Simulation summary

MACE-MPA-0 (machine-learned potential) run on La₂Co₂PbSi (P4mm) (remark: without LO-TO splitting) finished: highest Γ-point phonon frequency = 278 cm^-1
DFT-PBEsol run on Ni₂CuZn (C2/m), on the lattice of Ir2CuZn (remark: without LO-TO splitting) finished: highest Γ-point phonon frequency = 191 cm^-1
DFT-PBEsol run on NiPtPd₈Bi₂ (C2/m) (remark: without LO-TO splitting) finished: highest Γ-point phonon frequency = 203 cm^-1
DFT-HSE06 run on V5Ge (Cmmm), at 5 GPa (remark: without LO-TO splitting) finished: highest Γ-point phonon frequency = 358 cm^-1
PET-OMat-S (machine-learned potential) run on GdGa3O6 (R3), +2.4% uniaxial strain along [0001], other dimensions held (remark: without LO-TO splitting) finished: highest Γ-point phonon frequency = 610 cm^-1
rVV10 run on MoWSe₃Te (P3m1) (remark: without LO-TO splitting) finished: highest Γ-point phonon frequency = 307 cm^-1
DFT-r2SCAN run on YAu (Cmcm), on the lattice of YPd (remark: without LO-TO splitting) finished: highest Γ-point phonon frequency = 187 cm^-1
DFT-PBEsol run on ilmenite-type NaNbO3 (R-3), -2% biaxial strain in the (0001) plane (remark: without LO-TO splitting) finished: highest Γ-point phonon frequency = 796 cm^-1